{"formula": "non-crystalline In–Ga–Zn oxide with [In]:[Ga]:[Zn] = 10:1:1", "case": "O atom (bonded to 3 In; 3.95 Å from the defect) at interstitial H (charge -1; as a hydroxyl; nearest metals Zn at 2.3 Å, Ga at 2.4 Å, In at 2.6 Å, In at 2.6 Å and In at 2.9 Å)", "xc": "r2SCAN meta-GGA", "remark": "such values missed their lab check; a learned potential made the glass; it may ionize in a larger cell; metals trap two of the electrons, and in HSE06 such forms are almost never as stable as charge +1; includes a lasting rearrangement of the glass", "quadrupole coupling C_Q of ¹⁷O [MHz]": 5.12, "field-gradient asymmetry η": 0.36}